Simulation summary

PBEsol+D3(BJ) run on NaBC (space group P-6m2) finished: calculated Eg^dir = 0.844 eV
optB88-vdW run on SrPt₃P (space group I4mm) finished: average volume per atom = 18.9 Å³ per atom
HSE06 hybrid DFT run on MgCd2HgSeTe3 (space group Cm) finished: calculated band gap Eg = 1.22 eV
r2SCAN meta-GGA run on Sn3InO (space group Pm-3m) finished: average volume per atom = 23.0 Å³ per atom
r2SCAN meta-GGA run on LaLuCu₂O₂Se₂ (space group P4mm), -1.6% uniaxial strain along [100] finished: softest optical mode frequency at q = 0 (negative if unstable) = 48.67 cm^-1, mean high-frequency relative permittivity = 7.304, directionally averaged long-wavelength refractive index = 2.703
DFT (PBEsol) run on Sc2Se3 (space group C2/m) finished: calculated Eg^dir = 0.768 eV [experiment: Sc2Se3 (Fddd): band gap = 2.13 eV]
MACE-MPA-0 (machine-learned potential) run on Fe₃MgSn₂ (space group P6/mmm) finished: average volume per atom = 17.9 Å³ per atom
r2SCAN meta-GGA run on K₂Na₂SiO₄ (space group C2/m) finished: volumetric mass density = 2.948 g/cm3, ⟨dNN⟩ = 2.058 angstrom, cell parameter a = 12.11 angstrom, b-axis lattice constant = 3.140 angstrom, c = 8.224 angstrom, lattice parameter β (conventional cell) = 128.8 °